First-principles data

r2SCAN run on PuSn2 (space group I41/amd) finished: Pu 6d partial density of states at the Fermi level per eV per Pu atom = 0.31, Pu 5f partial density of states at the Fermi level per eV per Pu atom = 1.93, Sn 5s partial density of states at the Fermi level per eV per Sn atom = 0.036, Sn 5p partial density of states at the Fermi level per eV per Sn atom = 0.24
HSE06 run on CdThTeO6 (space group P-31c) finished: theoretical minimum vertical gap between the valence and conduction bands = 4.70 eV, theoretical band-gap energy (incl. SOC) = 4.56 eV, theoretical direct band gap with SOC = 4.62 eV